Task: estimate the r2SCAN+rVV10 result for the reaction N-AlMeCl* + N → N-AlCl(CH2)* + NH (hydrogen abstraction by a radical; following N-H* + AlMe2Cl → N-AlMeCl* + CH4; the grafted Al is bonded to one N and one NH2 of the surface) on AlN(10-10) passivated with one NH2 group per top-layer Al and one H atom per top-layer N (0.93 nm² supercell).
Answer: highest occupied level of the slab relative to the vacuum level before the reaction -5.77 eV, lowest unoccupied orbital energy of the unreacted slab on the vacuum scale -1.59 eV, E_HOMO (slab, vs. vacuum, after reaction, any gas product removed) -5.65 eV and post-reaction slab LUMO (vs. vacuum, any volatile product removed) -2.75 eV

Task: estimate the r2SCAN+rVV10 result for the etch step (*Ge)(*Si)SiF2 + F2(g) → (*Ge)SiF3 + *SiF (F2 breaking the Si-Si back bond; once the site has reacted with 1 F2) on fluorine-passivated Si0.5Ge0.5(100)-2×1 surface with a single F bonded to every dimer atom (Si with initial-state bonds to F at 1.59 and 1.59 Å, to Si at 2.34 Å and to Ge at 2.38 Å, 2.34 Å bond cleaving, in a 1.22 nm² cell) (remark: its k-points omit Γ, so the gap may be too wide; one random arrangement of the alloy).
Answer: highest occupied level of the slab relative to the vacuum level before reaction -7.05 eV, slab conduction band minimum (CBM) including surface states, relative to vacuum, before reaction -5.57 eV, highest occupied eigenvalue of the reacted slab, referenced to the vacuum level, with no gas-phase products present -7.11 eV and E_LUMO of the reacted slab (E_vac = 0, any gas product removed) -5.46 eV

Q: What does r2SCAN+rVV10 give for the reaction Si-H* + BEt3 → Si-BEt2* + C2H6 (ligand exchange on a hydrogen-ended surface) on Si(100)-(2×1):H (one H per dimer atom) (1.18 nm² supercell) (remark: its k-points omit Γ, so the gap may be too wide)?
A: The highest occupied level of the slab relative to the vacuum level before the reaction is -5.25 eV, the lowest unoccupied orbital energy of the unreacted slab on the vacuum scale is -3.56 eV and the E_HOMO (slab, vs. vacuum, after reaction, any gas product removed) is -4.95 eV.

Q: What does r2SCAN+rVV10 give for the reaction O-H* + O-Al(acac)2* → (O)2Al(acac)* + Hacac (later ligand exchange; following O-H* + Al(acac)3 → O-Al(acac)2* + Hacac; the grafted Al is bonded to one O and two OH of the surface) on hydroxylated α-Al2O3(0001), with 15.3 bridging OH per nm² (1.37 nm² cell)?
A: The highest occupied level of the slab relative to the vacuum level before the reaction is -5.13 eV, the lowest unoccupied orbital energy of the unreacted slab on the vacuum scale is -1.91 eV, the change in the supercell dipole moment along the outward surface normal from the pre-reaction surface to the TS is 0.18 e Å and the TS partial charge on the reacting H atom (Hirshfeld partitioning) is 0.13 e.

Q: What does r2SCAN+rVV10 give for the reaction O-Ge(OMe)3* + Te(SiMe3)2 → O-Ge(OMe)2(Te(SiMe3))* + SiMe3(OMe) (ligand swap with a co-reactant; following O-H* + Ge(OMe)4 → O-Ge(OMe)3* + MeOH; the grafted Ge is bonded to one O of the surface) on α-cristobalite SiO2(101) with 4.9 single silanols per nm² (1.63 nm² cell)?
A: The highest occupied level of the slab relative to the vacuum level before the reaction is -7.39 eV, the lowest unoccupied orbital energy of the unreacted slab on the vacuum scale is -1.45 eV and the change in the supercell dipole moment along the outward surface normal from the pre-reaction surface to the TS is 0.36 e Å.

Task: estimate the r2SCAN+rVV10 result for the reaction As4(g) → As4* (adsorption of a growth species) on pristine (110) facet of InP (1.47 nm² supercell) (remark: its k-points omit Γ, so the gap may be too wide).
Answer: E_HOMO of the slab before adsorption, referenced to the vacuum level -5.62 eV, LUS of the slab before adsorption vs. E_vac -3.66 eV, E_HOMO (vs. vacuum) of the slab with the adsorbed molecule -5.27 eV and lowest unoccupied level of the slab with the molecule adsorbed, relative to vacuum -3.39 eV

Task: estimate the r2SCAN+rVV10 result for the etch step (*N)2(*NH)SiF + HF(g) + NH3(g) → (*N)(*NH)SiF2 + *NH + NH3(g) (HF breaking the Si-N back bond (to *N), with NH3 as the proton's relay) on a-Si3N4 slab carrying 4.3 F and 4.3 NH per nm² of surface (Si site with initial bond lengths Si-F 1.59 Å and Si-N 1.69, 1.80, 1.84 Å, breaking the 1.84 Å bond, 1.16 nm² cell) (remark: one patch of a glass that a learned potential made; one site of one small amorphous model; the surface is metastable, as it has a lower form).
Answer: highest occupied level of the slab relative to the vacuum level before reaction -6.24 eV and slab conduction band minimum (CBM) including surface states, relative to vacuum, before reaction -2.20 eV

Q: What does r2SCAN+rVV10 give for the etch step *InF3 + *O + HF(g) + H2O(g) → *InF3-F + *O-H + H2O(g) (HF splitting its H-F bond over InF3 and O, with H2O as the proton's relay) on fluorinated (111) surface of bixbyite In2O3 (10.1 F per nm²) (at a site with one In that starts bonded to O at 2.09, O at 2.17, O at 2.29, F at 2.11, F at 2.16 and F at 2.24 Å, 1.78 nm² cell) (remark: a surface atom is also pulled from its site; one edge is a state of the slab's back; the surface has many forms, and lower ones may exist)?
A: The highest occupied eigenvalue of the reacted slab, referenced to the vacuum level, with no gas-phase products present is -7.59 eV and the E_LUMO of the reacted slab (E_vac = 0, any gas product removed) is -6.04 eV.

Q: What does r2SCAN+rVV10 give for the etch step *Sn + *OH + HF(g) + HF(g) → *Sn-F + HF(g) + H2O(g) (HF turning OH into H2O, with a second HF as the proton's relay) on hydroxylated rutile SnO2(110), with 4.7 terminal OH and 4.7 bridging OH per nm² (1.29 nm² surface cell) (remark: sensitive to the slab's thickness)?
A: The highest occupied level of the slab relative to the vacuum level before reaction is -7.49 eV, the slab conduction band minimum (CBM) including surface states, relative to vacuum, before reaction is -5.20 eV and the Δμz per cell (TS − initial surface, z pointing out of the surface) is -0.21 e Å.

Task: estimate the r2SCAN+rVV10 result for the etch step (*Ge)(*GeH)2GeF + HF(g) + HF(g) → (*GeH)2GeF2 + *GeH + HF(g) (HF breaking the Ge-Ge back bond, with a second HF as the proton's relay) on Ge(110), with one H on each top Ge atom (1.36 nm² cell) (remark: its k-points omit Γ, so the gap may be too wide).
Answer: highest occupied level of the slab relative to the vacuum level before reaction -5.18 eV, slab conduction band minimum (CBM) including surface states, relative to vacuum, before reaction -3.05 eV, highest occupied eigenvalue of the reacted slab, referenced to the vacuum level, with no gas-phase products present -5.57 eV and E_LUMO of the reacted slab (E_vac = 0, any gas product removed) -3.43 eV

Q: What does r2SCAN+rVV10 give for the etch step (*Si)CH3 + H(g) → *Si• + CH4(g) (H• breaking the last C-Si back bond, from the C side; once the site has reacted with 2 H2) on 4H-SiC(000-1), with one H on each top C atom (0.98 nm² cell) (remark: on the hexagonally stacked one of this polytype's two terraces)?
A: The highest occupied level of the slab relative to the vacuum level before reaction is -4.30 eV, the slab conduction band minimum (CBM) including surface states, relative to vacuum, before reaction is -1.42 eV and the Δμz per cell (TS − initial surface, z pointing out of the surface) is -0.31 e Å.

Task: estimate the r2SCAN+rVV10 result for the etch step *AsH2 + *AsH → *As + AsH3(g) (AsH3 forming from AsH2 and a neighbouring AsH; once the site has reacted with 3 HF) on unpassivated GaAs(110) surface (1.35 nm² surface cell) (remark: its k-points omit Γ, so the gap may be too wide; the product's form varies between like surfaces; the reference surface relaxed to a lower form).
Answer: highest occupied eigenvalue of the reacted slab, referenced to the vacuum level, with no gas-phase products present -6.12 eV and E_LUMO of the reacted slab (E_vac = 0, any gas product removed) -4.38 eV